DFT results

Crystal; Space group; Theory; Energy above the convex hull [meV atom⁻¹]; Crystal binding energy relative to isolated atoms [eV atom⁻¹]; Calculated density [g/cm³]; SOC-corrected formation energy [eV atom⁻¹]
Na₄HgBi₂; No. 166; r²SCAN+rVV10; 51; 1.84; 4.85; -0.364